Computed values

Within r2SCAN+rVV10, the band of the rock of CH3 bonded to Si (the higher in wavenumber of 2 such; 2 modes per cell) at the reacting site after the step O-H* + SiMe2(NMe2)2 → O-SiMe2(NMe2)* + HNMe2 on (101) surface of α-cristobalite SiO₂ with 4.9 Q³ silanols/nm² (computational cell 1.6 nm² in area) (remark: the product may have lower forms) is found to have a relative contribution of the named vibration to the band of 70 %.